First-principles data

Crystal & Space group & System & Method & Volume [Å³ per atom] \\
\hline
EuPtAs₂ & Cmcm & - & PBEsol & 20.7 \\
CsGdO2 & P63/mmc & - & MACE-MPA-0 (machine-learned potential) & 19.4 \\
HfMo₆P₄ & P-6m2 & - & r2SCAN & 14.7 \\
Sr₂RhH₅ & I4mm & - & PBEsol & 13.4 \\
Sc₄AgNi₂Cd & R-3m & - & r²SCAN+rVV10 & 18.0 \\
CdGa₄As₄Se & R3m & +1% uniaxial strain along [11-20] & HSE06 & 24.0 \\
LaPtAu2 & C2/c & +2.4% uniaxial strain along [100] & r2SCAN & 21.8 \\
ScIn₃AlN₅ & R3m & - & r²SCAN-L & 14.4 \\
PtAuNiGa & P4/nmm & - & HISS & 14.1 \\
V2Sn & I4/mmm & +1.5% biaxial strain in the (001) plane & mBEEF & 15.6 \\
RbIF & I4/mmm & - & r²SCAN+rVV10 & 29.5 \\
CuBiTe₃ & Cmc2₁ & - & PBEsol & 31.3 \\
HfTa₃N₄ & C2/m & - & PET-MAD-S 1.6 (machine-learned potential) & 11.0 \\
CdGePAs & C2 & - & r2SCAN & 23.8 \\
K2MgZrSe3S & C2/m & C2/m order with 50% unlike pairs & HSE06 & 25.5 \\
Ti₂IrAl₅ & C2/m & - & HSE06 & 15.3 \\